Simulation summary

C4MoW3 (space group #44), (100) surface, 4.3 Å slab by WC (remark: doubtful: it includes the strain energy of another functional's geometry) → surface energy 4.18 J/m²
AsBa2GePt6 (space group #166), (11-20) surface, 10.0 Å slab by r2SCAN+SOC (remark: doubtful: it includes the strain energy of another functional's geometry) → surface energy 0.90 J/m²